Computed values

At the PET-OMat-S (machine-learned potential) level, tetragonal intermetallic VPt₃Zn₂ [P4/mmm, no. 123] shows a cell volume per atom of 14.5 Å³/atom. According to SOGGA, monoclinic ruthenium germanide Ru₅Ge [P2/m, no. 10] has a cell volume per atom of 13.5 Å³/atom. According to r2SCAN, Hf6CNO [P312] has a cell volume per atom of 15.5 Å³/atom. According to r2SCAN, tetragonal intermetallic Ag₅Cu₃ [P4/mmm, no. 123] (ε_[110] = +1.5%, uniaxial) has a cell volume per atom of 15.2 Å³/atom. According to PBEsol, rhombohedral ordered In₀.₁₂₅Ga₀.₆₂₅Al₀.₂₅Sb [R3m, no. 160] has a cell volume per atom of 29.5 Å³/atom. At the PET-MAD-S 1.6 (machine-learned potential) level, monoclinic Bi₂InTe₄Cl [C2/m, no. 12] shows a cell volume per atom of 33.5 Å³/atom. At the r2SCAN level, hexagonal potassium aluminum silicide KAlSi [P6₃/mmc, no. 194] shows a cell volume per atom of 28.3 Å³/atom. According to LDA, orthorhombic ordered Mg₀.₂Hg₀.₈Se₀.₂Te₀.₈ [Imm2, no. 44] has a cell volume per atom of 32.4 Å³/atom. According to PET-OMAD-S (machine-learned potential), tetragonal scandium zirconium nitride ScZrN₂ [P4/mmm, no. 123] has a cell volume per atom of 11.4 Å³/atom. At the PBEsol level, tetragonal intermetallic LaMgAg [I4/mmm, no. 139] shows a cell volume per atom of 25.2 Å³/atom. According to PBEsol, triclinic ordered Mg₀.₅Cd₀.₅SnPAs [P1, no. 1] (ε_[100] = -1.5%, uniaxial) has a cell volume per atom of 26.2 Å³/atom. According to r2SCAN+rVV10, tetragonal B₂NAs [P4̄m2, no. 115] (ε_[001] = +1.6%, uniaxial) has a cell volume per atom of 9.6 Å³/atom. According to PBEsol, tetragonal intermetallic CoNi₅ [P4/mmm, no. 123] (ε_[110] = +1.6%, uniaxial) has a cell volume per atom of 10.4 Å³/atom. At the PBEsol level, cubic ordered NbRhSb₀.₂₅P₀.₇₅ [P4̄3m, no. 215] shows a cell volume per atom of 17.1 Å³/atom. At the r2SCAN level, Cu8Ag [I4/mmm] shows a cell volume per atom of 12.1 Å³/atom. According to MACE-MPA-0+D3(BJ) (machine-learned potential), rhombohedral ordered InP₀.₂₅As₀.₂₅Sb₀.₅ [R3m, no. 160] (at 2 GPa) has a cell volume per atom of 29.7 Å³/atom. According to PET-OMat-S (machine-learned potential), tetragonal ordered CdGe₀.₅Si₀.₅Sb₂ [I4̄, no. 82] (at 3 GPa) has a cell volume per atom of 30.1 Å³/atom. At the r2SCAN+D3(BJ)-ATM level, monoclinic InGa₂BSb₃P [Cm, no. 8] shows a cell volume per atom of 25.0 Å³/atom. According to PET-OMAD-S+D3(BJ) (machine-learned potential), trigonal yttrium silver selenide YAgSe₂ [P3̄m1, no. 164] has a cell volume per atom of 22.0 Å³/atom. At the vdW-DF2 level, tetragonal intermetallic PtNiCu₂ [P4/mmm, no. 123] shows a cell volume per atom of 13.9 Å³/atom. At the vdW-DF3-opt1 level, Rb2TeBr3Cl3 [Cm] shows a cell volume per atom of 31.1 Å³/atom. At the PET-MAD-S 1.6 (machine-learned potential) level, MgZnRb2F6 [Fm-3m] shows a cell volume per atom of 13.6 Å³/atom. According to rVV10, Ge3In2S6 [R3m] has a cell volume per atom of 22.7 Å³/atom. At the HSE06 level, tetragonal zirconium copper antimonide ZrCu₅Sb [P4/mmm, no. 123] shows a cell volume per atom of 16.6 Å³/atom.